Simulation summary

formula	symmetry	system	theory	remark	result
WTiO₄	Cmmm, #65	-	PET-OMat-S (machine-learned potential)	doubtful: it relaxed to a cell whose proportions differ from the given one's by over 8%	lowest optical phonon frequency at Γ (imaginary shown as negative) -254.8 1/cm
Cu2HfVO4	P4/mmm	-	PET-OMat-S (machine-learned potential)	-	lowest optical phonon frequency at Γ (imaginary shown as negative) -83.92 1/cm
TiHfCN	P4/mmm, #123	uniaxial [001] strain of +1.6%, laterally clamped	DFT (r2SCAN)	-	lowest optical phonon frequency at Γ (imaginary shown as negative) 213.2 1/cm
InB₃P₄	P-43m, #215	-	DFT (PBE)	-	lowest optical phonon frequency at Γ (imaginary shown as negative) 133.8 1/cm
InGaMgO₄	R3m, #160	(0001) in-plane biaxial strain of -3%	DFT (PBEsol)	-	lowest optical phonon frequency at Γ (imaginary shown as negative) 93.99 1/cm; average electronic part of the relative permittivity 3.918; long-wavelength index of refraction (isotropic average) 1.979; signed birefringence (nε − nω) -0.035
CdCl₂	-	nanosheet, uniaxial strain of +3% in the sheet plane, transverse to the shortest primitive vector, no Poisson relaxation	DFT (PBE)	-	lowest optical phonon frequency at Γ (imaginary shown as negative) 112.8 1/cm
AgCuSe	Cmcm, #63	applied [001]–[100] shear of +5.4%	DFT (PBEsol)	-	lowest optical phonon frequency at Γ (imaginary shown as negative) 20.18 1/cm
HfMoZr₂S₈	C2/m, #12	-	MACE-MPA-0 (machine-learned potential)	-	lowest optical phonon frequency at Γ (imaginary shown as negative) 12.87 1/cm
ScInN₂	Pmmn, #59	-	DFT (PBE)	-	lowest optical phonon frequency at Γ (imaginary shown as negative) 106.8 1/cm
TaSiC₂	P6₃mc, #186	-	PET-OMAD-S (machine-learned potential)	-	lowest optical phonon frequency at Γ (imaginary shown as negative) 37.48 1/cm
Li₂VSe₂	P-4m2, #115	-	MACE-MPA-0 (machine-learned potential)	-	lowest optical phonon frequency at Γ (imaginary shown as negative) 87.75 1/cm
GaAl₂As₃	I-4m2, #119	-	PBEsol+D3(BJ)	-	lowest optical phonon frequency at Γ (imaginary shown as negative) 74.62 1/cm
BiSbSeTe₂	P2₁/m, #11	(010) in-plane biaxial strain of +0.8%	SevenNet-0+D3(BJ) (machine-learned potential)	-	lowest optical phonon frequency at Γ (imaginary shown as negative) 30.04 1/cm
LiZnH₂	P4/mmm, #123	-	DFT (PBEsol)	-	lowest optical phonon frequency at Γ (imaginary shown as negative) 152.0 1/cm
LiAlPF	P63mc	-	PET-MAD-S 1.6 (machine-learned potential)	-	lowest optical phonon frequency at Γ (imaginary shown as negative) -152.3 1/cm
NbN	I4₁md, #109	-	DFT (PBEsol)	-	lowest optical phonon frequency at Γ (imaginary shown as negative) 220.4 1/cm
cubic NbC	-	(001) in-plane biaxial strain of +1.6%	optB88-vdW	-	lowest optical phonon frequency at Γ (imaginary shown as negative) 457.4 1/cm
Ni2In3	P-3m1	-2% biaxial strain in the (0001) plane	PET-OMat-S (machine-learned potential)	-	lowest optical phonon frequency at Γ (imaginary shown as negative) 107.6 1/cm
GaAlAsSb	P3m1, #156	-	PET-MAD-S 1.6 (machine-learned potential)	-	lowest optical phonon frequency at Γ (imaginary shown as negative) 56.93 1/cm
Al₂AsSb	P3m1, #156	ε_[1-100] = +3%, uniaxial	DFT (PBE)	-	lowest optical phonon frequency at Γ (imaginary shown as negative) 48.27 1/cm
Hf₂VTiO₈	Pmm2, #25	-	SevenNet-l3i5 (machine-learned potential)	-	lowest optical phonon frequency at Γ (imaginary shown as negative) -144.1 1/cm
LiMg₂Pt	Fm-3m, #225	(001) in-plane biaxial strain of +0.5%	DFT (PBEsol)	-	lowest optical phonon frequency at Γ (imaginary shown as negative) 161.3 1/cm
corundum-type Ga₂O₃	-	(0001) in-plane biaxial strain of -2%	PET-OMat-S (machine-learned potential)	-	lowest optical phonon frequency at Γ (imaginary shown as negative) 141.1 1/cm
KLaHf₂O₆	P4/mmm, #123	pressurized to 6 GPa	r2SCAN+D3(BJ)-ATM	-	lowest optical phonon frequency at Γ (imaginary shown as negative) 14.21 1/cm
La2PbTiO6	R-3	-	DFT (PBEsol)	-	lowest optical phonon frequency at Γ (imaginary shown as negative) 76.34 1/cm; average electronic part of the relative permittivity 6.366; long-wavelength index of refraction (isotropic average) 2.523; signed birefringence (nε − nω) -0.087
ZnTiO₃	Pna2₁, #33	(001) in-plane biaxial strain of -1.5%	DFT (PBE)	-	lowest optical phonon frequency at Γ (imaginary shown as negative) 82.14 1/cm
Mo2Co	Fm-3m	-	EAM (force field)	-	lowest optical phonon frequency at Γ (imaginary shown as negative) 193.6 1/cm
ReMoO₆	P4mm, #99	-	DFT (r2SCAN)	-	lowest optical phonon frequency at Γ (imaginary shown as negative) -32.55 1/cm
HfSiC₂	P6₃mc, #186	(0001) in-plane biaxial strain of +0.8%	DFT (PBEsol)	-	lowest optical phonon frequency at Γ (imaginary shown as negative) 50.01 1/cm
marcasite-type RuP2	Pnnm	+2% uniaxial strain along [100]	DFT (r2SCAN)	-	lowest optical phonon frequency at Γ (imaginary shown as negative) 192.8 1/cm
CdPb3TeSe3	Cm	-	MACE-MPA-0 (machine-learned potential)	doubtful	lowest optical phonon frequency at Γ (imaginary shown as negative) 23.79 1/cm
B2 TiRu	-	(001) in-plane biaxial strain of -0.8%	PET-OMAD-S (machine-learned potential)	-	lowest optical phonon frequency at Γ (imaginary shown as negative) 221.5 1/cm